Calculated properties

| formula | case | functional | mean length of the N-W bonds to the surface [Å] | mean length of the C-W bonds to the surface [Å] | mean Bader charge of a molecule's largest adsorbed fragment [e] | change in the cell's dipole moment from the uninhibited surface (positive if its positive end points outward) [e Å] |
|---|---|---|---|---|---|---|
| bare W(110) | inhibitor layer of 1,3-diisopropylimidazol-2-ylidene (bound by IiPr → C9H15N2* + ½ H2), 1.48 nm² cell, 0.7 molecules per nm² | r²SCAN+rVV10 | 2.12 | 2.37 | -1.69 | 1.02 |